formula	symmetry	case	functional	remark	result
Cu2Ni	P-3m1, trigonal	neutral B interstitial (B_i), 27-site supercell	GGA-PBEsol	-	density of states within about 0.4 eV of the Fermi level 0.604 states/eV per atom
CSiV2	P6_3/mmc, hexagonal	neutral antisite C on the Si sublattice (C_Si), 32-site supercell	TM	-	density of states within about 0.4 eV of the Fermi level 0.581 states/eV per atom
Sb2ScY	-	(001)-oriented slab, ≈8-Å-thick layer, film plane {110} in the underlying cubic frame	HSE	doubtful: this k-mesh is coarse for a metal	work function 3.9 eV
AlSiY	P31m, trigonal	neutral Y vacancy (V_Y), 54-atom supercell, referenced to the pure elements	r²SCAN	-	defect formation energy 2.9 eV
Ag6Pt7(10-11) surface	R-3m, rhombohedral	4.5 Å thick layer	HISS	-	work function 4.8 eV
Al3GaIn2Sb6	Pm, monoclinic	Sb-site Si (Si_Sb) (site 4 of 6), substitution level 1/24	HSE	doubtful	substitution energy 1.3 eV
MoNTi(110) surface	I4_1md, tetragonal	7.4 Å thick layer	SevenNet-0 (machine-learned potential)	-	surface energy 2.1 J/m²
NaLiBa2H6	P4/mmm	Mg substituting for Na, 1 in 4	r²SCAN	-	lattice constant a 4.115 Å; lattice constant c 8.218 Å; mean distance from the doped site to its 6 nearest neighbours 1.946 Å; change in volume per atom -0.714 %
Au3SnBi2	Fmmm	-	r²SCAN	-	elastic Debye temperature 131.0 K
BiScZr	-	(001)-oriented slab, ca. 8 Å thick, in the ordered crystal's own setting, outermost Sc sites occupied by Hf	LDA	-	density of states within about 0.2 eV of the Fermi level 1.132 states/eV per atom
Li2NaSb	Fm-3m, cubic	neutral Sb vacancy (V_Sb), 32-site supercell	HSE	-	calculated gap between filled and empty levels 0.000 eV; largest spin moment on one atom 0.015 μB
GaIn3La3Zn8	P-1, triclinic	middle dopant pair	r²SCAN+SOC	-	density of states within about 0.4 eV of the Fermi level 0.388 states/eV per atom
CdHg2SeTe2	Cmc2_1, orthorhombic	-	PET-MAD-S 1.6 (machine-learned potential)	-	energy of formation -0.4 eV per atom
AuCl2K	C2/m, monoclinic	-	WC	-	calculated smallest direct gap 3.818 eV
CsTl3Cd2Ti2O8	P-4	-	HSE	-	calculated band gap 3.5 eV
GePt2Si2	P2_1/m, monoclinic	-	r²SCAN	-	shortest distance between two atoms 2.375 Å